Computed values

- YHgPb$_2$ [P4/mmm]: r²SCAN formation energy -0.40 eV per atom